Calculated properties

formula	system	method	remark	ground-state defect charge q for εF at the valence-band maximum of In2O3 (bixbyite) [e]	ground-state defect charge q for εF at the conduction-band minimum of In2O3 (bixbyite) [e]
substitutional N at the O site with added H near the interface between amorphous Al2O3 and bixbyite In2O3(001)	7.2 Å into the bixbyite In2O3 from interface 1	TASK	one site in one model; shallow levels aren't counted; the passivant doesn't stay bonded at the defect	4	0.00